Simulation summary

Within PBEsol, diffusion of H along the Σ11 (113)[1-10] symmetric tilt GB in fcc Cu (remark: the same calculation in r2SCAN missed its lab check) is found to have an energy difference between substitutional H and the most stable state of H there of 0.92 eV and an E(H_i) − E(most stable H state there) of 0.00 eV.